Calculated properties

Crystal; Space group; Case; Functional; Remark; Result
OSiO/Rh(111) adsorption system; -; -; r²SCAN+rVV10//rev-vdW-DF2; "the same calculation in rev-vdW-DF2 missed its lab check; the slab's lower magnetic state isn't used"; formation energy E_f with respect to gaseous H2O, SiH4 and H2 -1.49 eV
Ta-doped Ir(111) (one substitutional dopant, site 4.4 Å below the surface); -; -; BEEF-vdW on rescaled rev-vdW-DF2 geometries; the same calculation in rev-vdW-DF2 missed its lab check on pure metals; E_f(Ta_Ir) with respect to solid Ta and Ir -2.22 eV
indium gallium zinc oxide (InGaZnO4); P2/m; zinc-site vacancy (V_Zn), with its cations ordered, net spin 1 μB at charge +1 and 0 μB at charge 0; HISS; "one charge is never the lowest (negative U); such values missed their lab check"; "vertical luminescence energy for conduction-band electron capture, initial defect charge +1 0.49 eV; E_abs for electron photoemission to the conduction band from q = 0 (vertical) 3.78 eV; photon energy of vertical emission on hole capture at charge 0, if radiative 0.26 eV; vertical valence-band-to-defect transition energy, initial charge +1 3.55 eV"
unsupported 6-cation-layer Hf0.5Zr0.5O2 (112) slab cleaved from the tetragonal P42/nmc phase; -; indexed on a 3.6 × 3.6 × 5.2 Å cell, Hf and Zr in alternate planes, bare; r²SCAN+rVV10; "not checked against measurements; the film left that phase as it relaxed, and what it became depends on the search"; "average cation Bader charge in cation layer 1 from the surface (averaged over both surfaces) 2.59 e; average cation Bader charge in cation layer 2 from the surface (averaged over both surfaces) 2.65 e; average cation Bader charge in cation layer 3 from the surface (averaged over both surfaces) 2.67 e"
amorphous TiO2 with 4.1 OH per nm²; -; "bis(ethylcyclopentadienyl)ruthenium adsorbed on a full inhibitor layer of aniline (bound by aniline + OH* → C6H6N* + H2O; 2.7 per nm²), 1.46 nm² cell"; optB88-vdW//r²SCAN+rVV10; "not checked against measurements; one patch of a glass that a learned potential made"; energy of molecular adsorption, with negative values meaning bound -1.44 eV
Hf2Si2O5N2 glass; -; reaction Hf-N + NH3 → Hf-NH2 + H-N of one molecule with one Hf-N bond, at one 2.06 Å bond picked for a low transition state, with the attacked Hf bonded to 3 O and 2 N, and the leaving N to 4 Hf at angles of 94°, 103° and 136° to the bond; PBE0-D3(BJ) on r²SCAN+rVV10 geometries; "barely checked against measurements; a learned potential made the glass; other bonds change too; probably about 0.2 eV too low, to judge by coupled cluster on molecules; the search is unsure in glasses with a metal; the attacked bond doesn't fully break"; "E(TS) − E(free molecule) − E(empty glass) 0.06 eV; E_act with respect to the molecule's most favorable state next to the bond 1.52 eV"
aqueous reaction H2O2 + H8OSi4 (SMILES O[SiH]1[SiH2][SiH2][SiH2]1) → H2O + H8O2Si4 (SMILES O[SiH]1O[SiH2][SiH2][SiH2]1); -; undissociated molecules at 1 mol/L in pure water, no explicit solvent; ωB97M-V/SMD//B3LYP-D4; checked against only a few measurements; "Gibbs free energy of reaction at 25 °C -549.3 kJ mol⁻¹; Δ_rE (electronic) -568.9 kJ mol⁻¹"
Ge; -; vacancy–oxygen complex (V_Ge–O_i), in its lowest form at each charge; DD-r²SCAN; -; "(0/−) level relative to the valence band maximum 0.25 eV; pressure dependence of the (0/-1) level above E_V, d(E_T − E_V)/dP 14 meV/GPa; pressure coefficient of the (0/-1) transition level relative to the conduction band, as depth below the CBM 34 meV/GPa"
near-interface Si dangling-bond defect backed by one Si and two O in SiO2 on Si(001) (model 2); -; 0.9 Å into the amorphous SiO2 from interface 1, total charge 0, reaction: Si-H + H2O → Si-OH + H2; HSE06 + transition-state theory with a kT/h prefactor; "one path at one site in one model; not checked against measurements"; "base-10 logarithm of the zero-point-corrected forward rate in s⁻¹ at 125 °C -5.0; base-10 logarithm of the zero-point-corrected forward rate in s⁻¹ at 400 °C 2.5"
reactant complex of the gas-phase abstraction Ta((CH3)3CN)(N(CH3)2)3 + H → Ta(CH3C(CH2)(CH3)N)(N(CH3)2)3 + H2; -; doublet; ωB97X-D3(BJ); -; "entropy change from the isolated reactants at 298 K and 1 bar -87.6 J/(mol K); d(Ta–H) of the additional bond between the reactants 1.81 Å; MBO(Ta–H) for the additional bond between reactants 1 and 2 0.98; net Hirshfeld charge on the first reactant moiety 0.16 e; α minus β electron population on the first reactant's atoms 1.00"
Ti(OiPr)4 adsorbed on Ru(0001), with a quarter layer of O in hcp hollows (2×2); -; coverage 0.57 per nm², intact; vdW-DF2; -; minimum Ti-O distance between adsorbate Ti and surface O 2.18 Å
intermediate in the aqueous cleavage of the Ti-N bond of Ti(OOH)(OH)2-NHTi(OH)3 (a cluster model of titanium nitride in peroxide) by HF; -; "3 further explicit waters, etchant at 1 mol/L, a path on which the metal first binds the new group; at this point: with the bond whole and a new group other than water on the metal"; B3LYP-D4/C-PCM; -; "Ti–N(leaving group) distance 2.156 Å; Ti–F bond distance (new bond) 1.846 Å; angle subtended at the central atom by the added group and the leaving group 159 °"
reaction GaF2(NH2)(g) + e⁻ → GaF2⁻(g) + NH2(g); -; -; CCSD(T)//ωB97X-D3(BJ); not checked against measurements; thermochemical threshold at 0 K 0.91 eV
gas-phase reaction SbF3 → SbF2 + F; -; -; r²SCAN-D4//PBE0-D3(BJ); -; bond dissociation enthalpy at 298 K 487.3 kJ mol⁻¹
the gas-phase dissociative ionization e⁻ + SnBrI2 → SnBrI + I⁺ + 2 e⁻; -; -; r²SCAN-D4//ωB97X-D3(BJ); not checked against measurements; thermochemical threshold at 0 K 11.49 eV
gas-phase reaction WCl5(PMe3) → WCl5 + PMe3; -; -; r²SCAN-D4//PBE0-D3(BJ); "this method missed its lab check; spin-orbit coupling is treated only roughly"; bond dissociation enthalpy at 298 K 143.1 kJ mol⁻¹
V(NEtMe)4 adsorbed on bare Cu(111); -; coverage 0.67 per nm², intact; r²SCAN+rVV10; -; "minimum H-Cu distance between adsorbate H and surface Cu 2.02 Å; largest change in C–H bond distance upon adsorption 0.026 Å; largest change in C–N bond distance upon adsorption -0.015 Å"
surface dissociation step CH2CC* + * → CHCC* + H* on Al/Co-terminated CoAl(110); -; -; r²SCAN+rVV10//rev-vdW-DF2; "not checked against measurements; the slab's lower magnetic state isn't used"; reaction energy with each species adsorbed separately -0.09 eV
Mo; Im-3m; unsupported (110) film with a thickness of 1.78 nm, made, 8 atomic layers; PBEsol + non-self-consistent spin-orbit coupling on rescaled r²SCAN geometries; -; density of states at the Fermi level 0.708 states/(eV atom)
gas-phase ion-pair formation e⁻ + 4-MeC6H4NH2 → C7H8N⁺ (SMILES Cc1ccc([NH])cc1) + H⁻ + e⁻; -; parent molecule: 4-methylaniline; CCSD(T)//ωB97X-D3(BJ); not checked against measurements; thermochemical threshold at 0 K 10.68 eV
isolated neutral Mn–Sn diatomic system; -; lowest electronic state found, classical scattering by the repulsive part of the potential, by centre-of-mass energy; scalar-relativistic ωB97M-V; not checked against measurements; "transport cross section at 100 eV 4.54 Å²; transport cross section at 300 eV 2.77 Å²; transport cross section at 1000 eV 1.45 Å²; transport cross section at 3000 eV 0.769 Å²"
gallium arsenide (GaAs); F-43m; 30° Shockley partials, Burgers vector 1/6⟨112⟩, line along ⟨110⟩, glide plane (111), core structure: glide set, with its core atoms paired along the line, dipole array with cores 19 Å apart; DFT (r2SCAN); not checked against measurements; "minimum bond angle at the As core 91 °; upper limit of the bond-angle range at the As core 124 °; lowest Voronoi volume change per atom with respect to the bulk, As core -4.9 %; max. ΔV/V_bulk of the atomic Voronoi cells at the As core 8.4 %"
gas-phase dissociative electron attachment e⁻ + Si(nPr)(OMe) → Si(nPr) + OCH3⁻; -; -; ωB97M-V//ωB97X-D3(BJ); not checked against measurements; thermochemical threshold at 0 K 3.24 eV
HfSiO4; I41/amd; vacancy of O next to a vacancy of Si, charge -3, spin 1/2, about Cs symmetry, nucleus: Si with 4 O at 1.62 Å, 3.64 Å from the atom with the most spin; hybrid DFT (HSE06); the isotropic part lacks core polarization; "²⁹Si HFC A_xx (principal value of smallest magnitude) -19.0 MHz; ²⁹Si principal hyperfine coupling constant (intermediate in magnitude) -19.0 MHz; ²⁹Si A-tensor eigenvalue of greatest magnitude -21.9 MHz"
the gas-phase silylation WH2Cp2 + SiH2Cl2 → WH(SiHCl2)Cp2 + H2; -; -; ωB97M-V//ωB97X-D3(BJ); -; "transmission coefficient κ (Eckart tunneling, highest TS, 100 °C) 3.1; transmission coefficient κ (Eckart tunneling, highest TS, 200 °C) 1.9; transmission coefficient κ (Eckart tunneling, highest TS, 300 °C) 1.5; transmission coefficient κ (Eckart tunneling, highest TS, 400 °C) 1.4"
the 180° domain wall on (100) in polar orthorhombic (Pca21) HfO2; -; with the tetragonal pattern reversed and the polar layers in register, at +1% biaxial strain across the polar axis; HSE06 on r²SCAN+rVV10 geometries; not checked against measurements; "calculated band gap (of a single domain, on the supercell's k-mesh) 6.09 eV; calculated band gap (with the walls, on the supercell's k-mesh) 5.77 eV; E_VBM − E_VBM(single domain) 0.25 eV; change in conduction band minimum from the single-domain value -0.07 eV"
the reaction SiClCH3* → CH3* + SiCl* on Ni/Si-terminated NiSi(111); -; -; harmonic transition-state theory on optB88-vdW//rev-vdW-DF2; the same calculation in rev-vdW-DF2 missed its lab check on barriers; "log10 of the forward rate coefficient in s⁻¹ at 200 °C -0.3; log10 of the forward rate coefficient in s⁻¹ at 300 °C 1.9; log10 of the forward rate coefficient in s⁻¹ at 400 °C 3.5; log10 of the site-normalized backward rate constant in s⁻¹ at unit coverages, 300 °C -3.9"
reaction TiCpCl3* → Ti(cyclo[CCHCHCHCH])Cl3* + H* on Al-terminated Al3Ti(110); -; -; harmonic transition-state theory on RPBE//rev-vdW-DF2; -; "log10 of the forward rate coefficient in s⁻¹ at 200 °C -3.6; log10 of the forward rate coefficient in s⁻¹ at 300 °C -0.8; log10 of the forward rate coefficient in s⁻¹ at 400 °C 1.1; log10 of the site-normalized backward rate constant in s⁻¹ at unit coverages, 300 °C 2.3; log₁₀ of the surface reaction probability per collision from the gas phase at 300 °C -17.2"
acetylacetone (enol) adsorbed on bare bixbyite In2O3(111); -; coverage 0.56 per nm², reacted: split into C5H7O2 (on In) and H (on O), 1 O-H bond opened; r²SCAN+rVV10; other products may be lower; E_ads for reactive adsorption from the gas phase (negative if exothermic) -2.73 eV
clean tungsten (110) surface; -; full inhibitor layer of butyl(dimethylamino)dimethylsilane (bound by SiMe2(nBu)(NMe2) → SiC8H20N* + ½ H2), 1.48 nm² cell, 2.0 molecules per nm²; rev-vdW-DF2//r²SCAN+rVV10; r2SCAN+rVV10 missed its lab check on layers' densities and losses; "layer-averaged reaction energy per molecule -1.25 eV; adsorption reaction energy of the weakest-bound molecule in the layer (negative = exothermic) -0.73 eV"
H interstitial in amorphous In-Ga-Zn-O (In:Ga:Zn = 1:1:2); -; 162-atom sample no. 5; DD-PBE0 + transition-state theory with r²SCAN prefactors; "a learned potential made the glass; the activation energy is too high, to judge by measurements"; "log10 D (cm²/s) at 100 °C, q = +1 -18.8; log10 D (cm²/s) at 200 °C, q = +1 -15.1; log10 D (cm²/s) at 300 °C, q = +1 -12.7; log10 D (cm²/s) at 400 °C, q = +1 -11.0"
alpha-Al2O3; -; ruthenium atom occupying an aluminum lattice site (Ru_Al), net spin 1 μB at charge -4 and 0 μB at charge -5; DD-r²SCAN; "one charge is never the lowest (negative U); an unsure charge correction; such values missed their lab check"; free-to-bound emission linewidth at 0 K (hole capture in charge state -5) 0.69 eV